DFT results

Mo substituting for Ni at the Σ9 (221)[1-10] symmetric tilt grain boundary in CsCl-type NiAl (Γ = 1/0.74 atoms/nm²) was studied in RPBE (remark: not checked against measurements), where its lowest segregation energy, referenced to a substitutional site in bulk NiAl (negative values favour segregation) equals -0.40 eV.